AlGaSc$_2$N$_4$ in Imm2, +1.5% [010] uniaxial strain, lateral dimensions fixed; PBEsol; calculated bandgap energy 0.66 eV
GeSe$_2$ in Pa-3; rVV10; average volume per atom 26.3 Å^3/atom
Fe3Ni3O8 in Imm2; MACE-MPA-0 (machine-learned potential) (remark: without LO-TO splitting); highest-frequency Γ mode without LO–TO splitting 609 cm-1
inverse perovskite PbBa$_3$O; optB88-vdW; G$_H$ 27.02 GPa; Hill-averaged Young's modulus 65.85 GPa; elastic stiffness constant C$_{11}$ 73.82 GPa; elastic stiffness constant C$_{12}$ 21.59 GPa; elastic stiffness constant C$_{44}$ 27.64 GPa; VRH Poisson's ratio 0.219
Si3GeN4SeO in P1, +1.5% biaxial strain in the (100) plane; r2SCAN; strain-induced change in total energy 6.199 meV per atom; average in-plane normal stress (+ tensile, − compressive) 5.019 GPa
Cu₂CdTiSe₄ in I4̄2m, #121; r2SCAN; CBM effective mass 0.86 m_0
HfAl$_2$CaO$_6$ in Imm2, at 9 GPa; PET-OMat-S (machine-learned potential); average volume per atom 9.7 Å^3/atom
Ga$_4$Te$_3$S in P3m1; PBE+D3; lowest q = 0 optical phonon frequency ν$_{opt}$ (minus sign if imaginary) 17.22 cm-1
wurtzite CdTe in P6$_3$mc; Stillinger-Weber (force field); G$_H$ 19.95 GPa; Hill-averaged Young's modulus 51.79 GPa; elastic stiffness constant C$_{11}$ 70.63 GPa; elastic stiffness constant C$_{12}$ 30.39 GPa; elastic stiffness constant C$_{13}$ 26.98 GPa; elastic stiffness constant C$_{33}$ 74.15 GPa; vs experiment: CdTe (F-43m): shear modulus 14 GPa (polycrystal, 298 K); CdTe (phase not stated): Young's modulus 35.9 GPa (polycrystal, 77 K, hot-pressed Irtran)
NbScO$_4$ in P-4m2; PBEsol; hole effective mass (harmonic mean over directions) 1.253 m_0
SnSi4C5 in R3m, +1% biaxial strain in the (0001) plane; GFN1-xTB (tight binding); CBM effective mass 0.66 m_0
BiSb$_3$SeTe$_5$ in Imm2, (001) biaxial strain, ε$_∥$ = +1.5%, ε$_⊥$ = 0; PBEsol; average distance from each atom to its closest neighbor 3.067 Å; smallest first-neighbour distance of bismuth 3.129 Å; longest Bi bond length in the first coordination shell 3.177 Å
TiZrGe$_2$ in P-6m2; LDA; average volume per atom 17.9 Å^3/atom
CrMoC$_2$Se$_2$ in P2/m; LDA; formation energy from the elements 0.57 eV per atom
SnRb$_2$BrClI$_4$ in I4mm; PBEsol (remark: doubtful: the gap is so narrow that the bands may be inverted); CBM effective mass 0.22 m_0
HfZr3S8 in R-3m; LDA; calculated bandgap energy 0.00 eV